Calculated properties

reaction Ru(C2H5)Cp(CO)2(g) + (CH3)3CNH2(g) → Ru(s) + 5 C2H4(g) + HCN(g) + 2 CO(g) by rev-vdW-DF2 (remark: this method missed its lab check, putting depositions too far uphill) => ZPE-uncorrected reaction energy (electronic energies only) 6.69 eV, reaction free energy ΔG(T = 200 °C, pi = 1 bar for each gas) 1.61 eV, reaction free energy ΔG(T = 300 °C, pi = 1 bar for each gas) 0.67 eV, reaction free energy ΔG(T = 400 °C, pi = 1 bar for each gas) -0.26 eV
β-Si3N4(0001) with 6.0 × 10¹⁴ OH/cm² and 6.0 × 10¹⁴ NH/cm², etch step (*N)2(*NH)SiF + H2O(g) → (*N)2SiF(OH)···*NH2 (H2O adding across the Si-N back bond (to *NH)), periodic slab with a lateral area of 1.50 nm² by HSE06-D3(BJ)//r2SCAN+rVV10 with a ωB97M-V cluster correction (remark: not checked against measurements; the surface is metastable, as it has a lower form) => E_ads = E(surface + reactant) − E(surface) − E(reactant) -0.54 eV, energy change on forming the product from the separated reactants 0.65 eV
gaseous AlMe(OH)2⁺, doublet, cation of: dihydroxo(methyl)aluminium by ωB97X-D3(BJ) => Hirshfeld atomic charge of Al 0.91 e, Hirshfeld charge of the methyl ligand 0.37 e, Hirshfeld partial charge of each hydroxide ligand -0.14 e, unpaired spin population on aluminum from Hirshfeld analysis 0.18, CH3 spin population (Hirshfeld) 0.76, Hirshfeld spin population per hydroxo ligand 0.03
fragmentation of an isolated Si(SiH3)2 molecule into Si(SiH3)⁻ and SiH3 upon electron attachment by B2GP-PLYP-D3(BJ)//ωB97X-D3(BJ) (remark: not checked against measurements) => Eth (thermochemical, 0 K) 0.98 eV
amorphous indium gallium zinc oxide with an atomic ratio of In:Ga:Zn = 1:2:1, In atom (neighbours O at 2.10, 2.10, 2.10, 2.13 and 2.22 Å; nearest metal Ga at 2.99 Å), pristine structure from quench run 2 by HSE06 ΔSCF on r2SCAN geometries (remark: not checked against measurements; a learned potential made the glass) => ΔEB(In 3d) with respect to the pristine-film In average 0.17 eV
SiI3N(C(CH3)(NCH3))(CH3) on Si-terminated NiSi2(111) by optB88-vdW//rev-vdW-DF2 (remark: the same calculation in rev-vdW-DF2 missed its lab check; a lower, chelated state may have been missed) => adsorption energy (negative values indicate binding) -0.85 eV, formation energy relative to CH4(g), NH3(g), SiH4(g), HI(g) and H2(g) 0.85 eV
unmodified gold (111), ordered monolayer of the carboxylic acid C5H10O2 (R-COOH → RCOO* + ½ H2, R = butyl) by rev-vdW-DF2 (remark: this kind of calculation missed its lab check; without the herringbone reconstruction) => most stable coverage by energy per molecule (among 3.92, 4.58 and 5.49) 3.92 molecules/nm²
Y(MeCp)3 adsorbed on bare Cu(111), coverage 0.67 per nm², intact by r2SCAN+rVV10 => energy cost of deforming the surface to its adsorbed geometry 0.05 eV, distortion energy of the adsorbate, E_dist,ads 0.14 eV, adsorbate-surface interaction energy relative to the deformed fragments -1.50 eV, nonlocal correlation contribution to the adsorption energy (dispersion) -0.82 eV